1. Zr2N2Te in #194, at 5 GPa: DFT-PBEsol lowest zone-center optical phonon frequency (negative if imaginary) 76.72 cm-1
2. Ag2ZnI4 in #111: optB88-vdW lowest zone-center optical phonon frequency (negative if imaginary) 18.50 cm-1
3. ordered Sn0.125Ge0.25Si0.625 in #25, -3.6% biaxial strain in the (100) plane: DFT-PBEsol lowest zone-center optical phonon frequency (negative if imaginary) 60.88 cm-1
4. LaCoNiAs2 in I-4m2, -3% uniaxial strain along [001]: DFT-PBEsol lowest zone-center optical phonon frequency (negative if imaginary) -33.52 cm-1
5. Y2Fe2CSi2 in C2/m, at 1.5 GPa: PET-OMat-S (machine-learned potential) lowest zone-center optical phonon frequency (negative if imaginary) 154.6 cm-1
6. Pt2CoIn in P4/mmm: DFT-HSE06 lowest zone-center optical phonon frequency (negative if imaginary) 99.35 cm-1
7. Sc2ZnAl in #123, +1% biaxial strain in the (110) plane: PET-OMAD-S (machine-learned potential) lowest zone-center optical phonon frequency (negative if imaginary) 157.1 cm-1
8. PbO2 in #58: DFT-r2SCAN lowest zone-center optical phonon frequency (negative if imaginary) 51.78 cm-1